Calculated properties

HSE06 on r2SCAN+rVV10 geometries run on layered hexagonal Al0.67Sc0.33N alloyed with B (12.5% of the cation sublattice), flat layers imposed, zero external stress, random alloy modelled by one Al26Sc16B6N48 SQS (remark: not checked against measurements) finished: energy relative to the wurtzite phase = 216.1 meV per formula unit
r2SCAN on r2SCAN+rVV10 geometries run on bare a-InGaZnO4, O atom (bonded to O, In and Zn of the surface) of adsorbed atomic O, θ = 0.86 nm⁻² (remark: one small patch, and a learned potential made the glass; a bond of the surface opens; less sure, as electrons probably drifted into a level that the hole pulls down) finished: Bader charge of O (with the core hole, counting its charge) = -0.42 e, adsorbate's gain of Bader electrons with the core hole (which overstates the charge transfer) = 0.75
r2SCAN on HSE06 geometries run on h-BN (space group P63/mmc), C on N's site, at the measured lattice, charge 0, spin 1/2, about D3h symmetry, nucleus: N with 3 B at 1.45 Å, 3.61 Å from the atom with the most spin, mean of 6 alike (remark: in a test radical the isotropic part was over 25% off the all-electron value) finished: isotropic ¹⁴N hyperfine coupling a = 0.58 MHz, axial ¹⁴N hyperfine coupling b (A∥ = a + 2b) = 0.40 MHz
ωB97M-V//ωB97X-D3(BJ) run on the gas-phase addition MoOF4 + H2O → Mo(OH)2F4 finished: Eckart tunneling factor at the highest transition state (100 °C) = 5.1, Eckart tunneling factor at the highest transition state (200 °C) = 2.5, Eckart tunneling factor at the highest transition state (300 °C) = 1.8, Eckart tunneling factor at the highest transition state (400 °C) = 1.5
HSE06 + Boltzmann transport with a constant mean free path run on LaZn2 (space group Imma), r2SCAN-optimized geometry with lattice parameters a < c < b (remark: not checked against measurements) finished: transverse orbital magnetoresistance Δρ/ρ (averaged over three axes, with field times mean free path at 100 T nm) = 2.4 %, transverse orbital magnetoresistance Δρ/ρ (averaged over three axes, with field times mean free path at 1000 T nm) = 54 %, longitudinal orbital magnetoresistance Δρ/ρ (averaged over three axes, with field times mean free path at 100 T nm) = 1.3 %, longitudinal orbital magnetoresistance Δρ/ρ (averaged over three axes, with field times mean free path at 1000 T nm) = 27 %
r2SCAN meta-GGA run on non-crystalline Ga-Zn oxide of metal composition Ga:Zn = 1:1, 12 non-hydroxyl O atoms (those within 4 Å of the defect) at interstitial H (charge -1; as a hydroxyl; nearest metals Ga at 2.5 Å, Ga at 2.5 Å, Zn at 2.5 Å, Zn at 2.6 Å and Zn at 2.8 Å) (remark: not checked against measurements; a learned potential made the glass; metals trap two of the electrons, and in HSE06 such forms are almost never as stable as charge +1; without the cell's charged background, about 0.2 eV higher per unit of positive charge) finished: mean initial-state O 1s binding-energy shift (relative to the same atoms without the defect) = -0.13 eV
HSE06 on r2SCAN geometries run on non-crystalline In-Ga oxide of metal composition In:Ga = 1:5, Ga atom (neighbours O at 1.88, 1.93, 2.00 and 2.16 Å; H at 1.55 Å; nearest metal Ga at 2.83 Å; 1.55 Å from the defect) at an O vacancy holding two H (charge +2; as one H on metal and a hydroxyl; the missing O was bonded to 3 Ga; nearest metals Ga at 2.0 Å, Ga at 2.2 Å, Ga at 2.6 Å, Ga at 3.2 Å and Ga at 3.4 Å) (remark: such values missed their lab check; a learned potential made the glass) finished: quadrupole coupling C_Q of ⁷¹Ga = -40.6 MHz, field-gradient asymmetry η = 0.30
HSE06 on r2SCAN+rVV10 geometries run on defect associate of a vacant Al site and O replacing N at the 180° (10-10) domain boundary in wurtzite-type AlN, IDB* zigzag inversion boundary, net charge -2 on the defect, crystal coordinates (0.333, 0.667, 0) and (-0.333, 0.333, 0) in the non-polar parent cell, defect density on the wall 1 per 93 Å², wall moving as a whole flat front (remark: not checked against measurements) finished: barrier for the same area of wall without the defect = 3.071 eV
r2SCAN+rVV10 with HSE06 band edges run on gamma-indium monoselenide, Br_Se, at the 3a Wyckoff position, CN = 3 (In), d_avg = 2.65 Å, Δμi = 0 for all exchanged species, referenced to the pure elements (remark: not checked against measurements) finished: formation energy with Fermi level in mid gap = 0.39 eV, most stable charge with Fermi level in mid gap = 1 e
rev-vdW-DF2 on r2SCAN+rVV10 geometries run on single Al atom on a freestanding h-BN monolayer with a tetravacancy made by removing one boron atom and its three nearest neighbours (remark: the same calculation in r2SCAN+rVV10 missed its lab check) finished: binding energy (at its deepest site, against the free atom, positive if bound) = 1.29 eV, energy relative to the free atom (at the transition state for passing through) = 0.73 eV, energy relative to an adatom on the pristine sheet (at its deepest site) = -0.97 eV, energy relative to an adatom on the pristine sheet (at the transition state for passing through) = 1.05 eV
PBEsol + Boltzmann transport with a constant mean free path run on K2Ni12As7 (space group P-6), r2SCAN-optimized geometry (remark: the same calculation in r2SCAN missed its lab check; the mean Hall coefficient's sign depends on the scattering that is assumed; so anisotropic that a polycrystal's value can lie far from the mean) finished: ordinary weak-field Hall coefficient at 295 K (negative if electron-like) (field along a) = -3.16 ×10⁻¹⁰ m³/C, ordinary weak-field Hall coefficient at 295 K (negative if electron-like) (field along c) = 1.31 ×10⁻¹⁰ m³/C, ordinary weak-field Hall coefficient at 295 K (negative if electron-like) (averaged over directions) = -1.67 ×10⁻¹⁰ m³/C
LAK + Boltzmann transport with a constant relaxation time run on LaRuSi3 (space group I4mm), r2SCAN-optimized geometry (remark: the same calculation in r2SCAN missed its lab check on Hall coefficients for a constant mean free path) finished: ordinary weak-field Hall coefficient at 295 K (negative if electron-like) (field along a) = 1.10 ×10⁻¹⁰ m³/C, ordinary weak-field Hall coefficient at 295 K (negative if electron-like) (field along c) = 1.72 ×10⁻¹⁰ m³/C, ordinary weak-field Hall coefficient at 295 K (negative if electron-like) (averaged over directions) = 1.31 ×10⁻¹⁰ m³/C
optB88-vdW//rev-vdW-DF2 run on reaction Co(acac)3* + H* → Co(acac)2* + Hacac* on Al/Co-terminated CoAl(110), Hacac: acetylacetone (enol), acac: acetylacetonate (remark: the same calculation in rev-vdW-DF2 missed its lab check; a lower minimum lies just before the saddle; DFT didn't follow the whole path) finished: activation barrier from the separately adsorbed reactants = 1.60 eV
DD-r2SCAN run on MgO (space group Fm-3m), F on O's site next to a vacancy of Mg, in its lowest form at each charge (remark: not checked against measurements) finished: relaxation volume (charge +1, Fermi level at the valence band top) = 3.1 Å³, relaxation volume (charge +1, Fermi level at the conduction band bottom) = 13.5 Å³
ωB97X-D3(BJ) run on the reactant complex of the gas-phase addition WOCl4 + N2H4 → W(NH2NH)(OH)Cl4, singlet finished: H-N distance (bond that the reaction breaks) = 1.02 Å, H-N Mayer bond order (bond that the reaction breaks) = 0.97, W-N distance (bond that the reaction forms) = 2.26 Å, W-N Mayer bond order (bond that the reaction forms) = 0.56, H-O distance (bond that the reaction forms) = 2.45 Å, H-O Mayer bond order (bond that the reaction forms) = 0.00
DFT (PBEsol) run on SrSnO3 (perovskite), (001) film, -2% epitaxial strain, P21/m structure, pseudocubic cell with a ≤ b (remark: not checked against measurements) finished: lattice constant a = 3.963 Å, lattice constant b = 3.963 Å, lattice constant c = 4.116 Å, volume per formula unit = 64.66 Å³, mean bond angle at the anions that join octahedra = 155.5 degrees, largest deviation of a cell angle from 90° = 0.1 degrees
one-shot HSE06 on r2SCAN+rVV10 orbitals and geometries run on self-supporting (001)-cut sheet of tetragonal anatase (I41/amd) TiO2 made up of 6 layers of cations, 2 by 2 cell, each surface having taken up 6 HF for every 57 Å² (remark: not checked against measurements; some molecules are loosely bound and turn easily; sensitive to the arrangement of H; one-shot gaps come out too wide in this compound; the k-mesh can miss a band edge) finished: electron affinity (mean of both faces) = 4.48 eV, calculated band gap (counting any surface states) = 4.06 eV
rev-vdW-DF2 run on AlN(10-10) passivated with one NH2 group on every outermost Al and one H atom on every outermost N, band of the scissor of NH2 bonded to Al (mixed with the scissor of NH2 bonded to Al and Mo; 5 modes per cell) at the reacting site after the step N-H* + MoO2Cl2 → N-MoO2Cl* + HCl, computational cell 0.9 nm² in area (remark: not checked against measurements; the product may have lower forms) finished: infrared intensity (per cell, field normal to the surface) = 46 km/mol
B3LYP-D4/C-PCM run on second transition state in the aqueous oxidation of the Si-Si bond of Si(OSiH3)3-SiH3 (a cluster model of silicon under its native oxide) by peracetic acid, 3 further explicit waters, etchant at 1 mol/L, multistep oxidation; at this point: Si-O forms, Si-Si breaks, O-O breaks and 2 H transfers finished: Si-Si distance (bond to the leaving group) = 2.420 Å, magnitude of the imaginary frequency = 417 cm-1
r2SCAN meta-GGA run on 3C-silicon carbide, C_Si, 3C polytype, charge 0, Td symmetry, atom: the defect's C, with 4 C as neighbours finished: on-site force constant (stiffest axis, with all other atoms held) = 21.0 eV/Å², on-site force constant (middle axis, with all other atoms held) = 20.9 eV/Å², on-site force constant (softest axis, with all other atoms held) = 20.6 eV/Å²
r2SCAN+rVV10 run on bare (111) facet of bixbyite-structured In2O3, ligand transfer O* + Hacac → O-H* + acac*, which hands acac to a top In atom (originally bonded to 5 O), periodic surface cell, 1.78 nm² in area finished: length of the new O-In bond in the product = 2.27 Å, length of the new H-O bond in the product = 0.97 Å
r2SCAN-D4/SMD//B3LYP-D4 with no outer waters run on aqueous conversion of [Fe(C3H5NO2S)(H2O)3]⁺ (octahedral, sextet, ligand bound by 1 amine N, 1 carboxyl O and 1 thiol S) to [Fe(C3H5NO2S)(H2O)4]⁺ (octahedral, sextet, ligand bound by 1 amine N and 1 thiol S), balanced by liquid water; ligand, in any protonation state: L-cysteinate (remark: not checked against measurements; a ligand is largely a radical, so the oxidation state is only formal) finished: standard Gibbs energy change at 25 °C = 24.1 kJ/mol
scalar-relativistic r2SCAN run on isolated Sb⁰–Hf⁰ atom pair, in the lowest electronic state located finished: energy of the next electron configuration found above the lowest (0.4 Å apart) = 0.23 eV, energy of the next electron configuration found above the lowest (0.6 Å apart) = 0.30 eV, energy of the next electron configuration found above the lowest (0.7 Å apart) = 0.93 eV, energy of the next electron configuration found above the lowest (0.8 Å apart) = 0.01 eV, energy of the next electron configuration found above the lowest (0.9 Å apart) = 0.85 eV, energy of the next electron configuration found above the lowest (1 Å apart) = 0.47 eV
optB88-vdW//rev-vdW-DF2 run on MeCpH adsorbed on Pt(111), MeCpH: 1-methylcyclopentadiene (remark: the same calculation in rev-vdW-DF2 missed its lab check) finished: adsorption energy (negative if bound) = -2.32 eV, formation energy (against CH4(g) and H2(g)) = 4.13 eV